Simulation summary

Q: What does HSE06 give for the (11-20) surface of GaAlP2 in R-3m (7.7 Å film)?
A: The IP is 5.60 eV.

Q: What does r2SCAN give for the (110) surface of cubic strontium rhenium fluoride (SrReF6) in #225 (d_slab = 9.2 Å)?
A: The IP is 4.65 eV.